DFT results

formula; symmetry; system; functional; remark; result
baddeleyite-type hafnium dioxide; -; Mg_{Hf}–Nb_{Hf} pair, charge -2, spin 1/2, about C1 symmetry, nucleus: O with 1 Nb at 1.92 Å, 1 Mg at 2.05 Å and 1 Hf at 2.08 Å, 1.92 Å from the atom with the most spin; DD-PBE0 on HSE06 geometries; -; "isotropic ¹⁷O hyperfine coupling a 3.31 MHz; axial ¹⁷O hyperfine coupling b (A∥ = a + 2b) -6.00 MHz; quadrupole coupling eQVzz/h of ¹⁷O 2.02 MHz; net spin on the atom (in its Voronoi cell) 0.031 electrons"
alpha-aluminium oxide; No. 167; C_{O}–Ga_{Al} pair, charge +1, spin 1/2, about C1 symmetry, nucleus: O with 1 C at 1.52 Å and 3 Al at 1.86 to 2.08 Å, 1.52 Å from the atom with the most spin; HSE06; this charge is never the stable one; "isotropic ¹⁷O hyperfine coupling a -4.58 MHz; axial ¹⁷O hyperfine coupling b (A∥ = a + 2b) -8.14 MHz; quadrupole coupling eQVzz/h of ¹⁷O -8.74 MHz; field-gradient asymmetry η 0.38; net spin on the atom (in its Voronoi cell) 0.038 electrons; net s spin on the atom (in its PAW sphere) 0.001 electrons"
m-zirconium oxide; -; Al_{Zr}–C_{O} pair, charge 0, spin 1/2, on the O site with 3 Zr at a mean 2.09 Å, about C1 symmetry, nucleus: O with 1 C at 1.45 Å and 3 Zr at 2.15 to 2.29 Å, 1.45 Å from the atom with the most spin; PBEsol on HSE06 geometries; this charge is never the stable one; "isotropic ¹⁷O hyperfine coupling a -2.35 MHz; axial ¹⁷O hyperfine coupling b (A∥ = a + 2b) -13.3 MHz; quadrupole coupling eQVzz/h of ¹⁷O -5.87 MHz; net spin on the atom (in its Voronoi cell) 0.088 electrons"